Computed values

As measured, MnPd (CuAuI type, P4/mmm) has an ordered moment of 4.4 μB (for Mn, 298 K, neutron diffraction). With MS0, we obtain for B2 MnPd [Pm-3m] (remark: not the ground state) a N(E) within ~0.4 eV of E_F of 0.445 states/eV per atom, a spin polarisation in the vicinity of the Fermi level of -29.20 % and a max. atomic spin moment m_s of 4.174 Bohr magnetons. With r2SCAN+rVV10, we obtain for the (0001) surface of Ni6ZnGa8 [R-3] (9.7 Å film) (remark: doubtful: it includes the strain energy of another functional's geometry) a surface formation energy of 1.8 J/m². Calculations on the (11-20) CoNi3Cu2 surface [P3m1] (slab thickness = 3.7 Å) with PBEsol yield a surface formation energy of 2.5 J/m². Calculations on Ag substituting for Cu (7-fold site) in SrCuBi [R3m] (1 in 8) with PBEsol yield an energy of substitution of -0.2 eV. Calculations on a Gd dopant on an Y site in scheelite-type YVO4 (substitution level 1/4) with PBEsol+SOC yield a net spin magnetic moment per cell of 6.954 Bohr magnetons, a max. atomic spin moment m_s of 6.742 Bohr magnetons and a maximum magnitude of the site-projected orbital moment of 0.014 Bohr magnetons. Calculations on the (110) surface of Au5Cu [P4/mmm] (6.1 Å film) with AM05 yield a surface formation energy of 1.5 J/m². With r2SCAN+rVV10, we obtain for the (100) Ga2BN3 surface [Imm2] (slab thickness = 4.4 Å) (remark: doubtful: it includes the strain energy of another functional's geometry) a surface formation energy of 2.0 J/m². With PBEsol, we obtain for the (0001) Nb2W5 surface [R-3m] (slab thickness = 6.4 Å) a surface formation energy of 3.8 J/m². With HSE06, we obtain for Ca2Pd4CuAs3 [P-4m2] a N(E) within ~0.4 eV of E_F of 0.374 states/eV per atom. Calculations on ZrTi2MoGe8 [C222] with vdW-DF3-opt1 yield an E_f of -0.4 eV per atom. Calculations on TaMnTe2 [P2_1/c] with PBEsol+DMFT yield a max. long-lived d moment (PM state) of 1.186 Bohr magnetons, a largest instantaneous d-shell magnetic moment of 2.317 Bohr magnetons and a quasiparticle mass enhancement factor m*/m_b of 2.068. With r2SCAN, we obtain for an In dopant on a Sn site in Mg2SnGeN4 [Pmn2_1] (substitution level 1/4) a cell parameter a of 6.514 Å, a lattice parameter b of 5.880 Å, a c of 5.356 Å, an average nearest-neighbor distance at the 4-coordinate dopant site of 2.152 Å and a change in cell volume per atom of 0.653 %. Calculations on the (100) surface of Y3Te2Se [I4/mmm] (8.4 Å film) with r2SCAN yield an average distance from each atom to its closest neighbor of 2.913 Å, a slab thickness d between the centres of the outermost atoms of 6.944 Å and a shortest interatomic distance of 2.778 Å. Calculations on the (001) surface of Ir6CoGa5 [Immm] (19.1 Å film) with LDA yield a N(E) within ~0.2 eV of E_F of 0.746 states/eV per atom, a spin polarisation in the vicinity of the Fermi level of -37.43 % and a max. atomic spin moment m_s of 1.631 Bohr magnetons. With PBEsol, we obtain for Co3ZnGa2 [P4/mmm] a N(E) within ~0.4 eV of E_F of 0.602 states/eV per atom. With r2SCAN, we obtain for a Ni dopant on an Ag site (12-fold site) in Ag3Cu4 [I4/mmm] (substitution level 1/15) an energy of substitution of 0.8 eV. Calculations on BaTa2O6 [P-31m] with PBEsol yield a hole effective mass m_h* harmonically averaged over directions of 1.057 m₀, a G_VRH of 38.18 GPa, an E_Hill of 101.1 GPa, a c11 of 220.2 GPa, a c12 of 118.5 GPa and a c13 of 52.19 GPa. With HLE16, we obtain for N substituting for O (site 1 of 3) in WO3 [Pbcm] (1 in 24) a net spin magnetic moment per cell of 1 Bohr magnetons and a max. atomic spin moment m_s of 0.798 Bohr magnetons. Calculations on a S dopant on a C site in Ti3AlC2 [P6_3/mmc] (substitution level 1/16) with LDA yield a N(E) within ~0.4 eV of E_F of 0.356 states/eV per atom. With rVV10, we obtain for a 2D slab of MgSc2Br6 [C2/m] (2 layers thick) a work function Φ of 3.9 eV. Calculations on the (010) AgZnInTe3 surface [Cm] (slab thickness = 8.9 Å) with r2SCAN yield an EA of 3.8 eV. With LDA, we obtain for a neutral O vacancy (site 3 of 5) in Ni2VPO7 [Cm] (33-atom cell, from the pure elements) (remark: doubtful: it includes the strain energy of another functional's geometry) an energy of formation of 4.7 eV. With HSE06, we obtain for the (001) NiSeS surface [P2_13] (slab thickness = 14.2 Å) (remark: doubtful: it includes the strain energy of another functional's geometry) a surface formation energy of -0.1 J/m². With HSE06, we obtain for Ga substituting for Al in V7Al [R-3m] (1 in 4) an energy of substitution of -0.1 eV.